According to r²SCAN, Zr₃TaSi₂ (space group Fmm2) has a mean Bader basin volume (Zr) of 16.0 Å³, a mean Bader basin volume (Ta) of 22.3 Å³ and a mean Bader basin volume (Si) of 19.9 Å³.
At the r²SCAN level, KNa2AlO3 (space group Pnma) shows a mean Bader basin volume (K) of 19.0 Å³, a mean Bader basin volume (Na) of 8.6 Å³, a mean Bader basin volume (Al) of 3.5 Å³ and a mean Bader basin volume (O) of 19.0 Å³.
At the r2SCAN+U level, Np(SO4)2 (space group C2/m) shows a mean Bader basin volume (Np) of 16.7 Å³, a mean Bader basin volume (S) of 3.3 Å³ and a mean Bader basin volume (O) of 13.3 Å³.
According to r²SCAN, Ca₂Pd₄Bi₃ (space group Cmce) has a mean Bader basin volume (Ca) of 14.9 Å³, a mean Bader basin volume (Pd) of 23.0 Å³ and a mean Bader basin volume (Bi) of 27.4 Å³.